[DFT-r2SCAN] hexagonal lanthana in P-3m1, interstitial H (H_{i}) diffusion, path: the lowest for long-range travel within one plane, charge -1 (remark: not checked against measurements): lowest principal value of the saddle's elastic dipole less the ground state's orientation average (positive if it expands the crystal) = -1.3 eV, middle principal value of the saddle's elastic dipole less the ground state's orientation average (positive if it expands the crystal) = 8.5 eV, highest principal value of the saddle's elastic dipole less the ground state's orientation average (positive if it expands the crystal) = 11.6 eV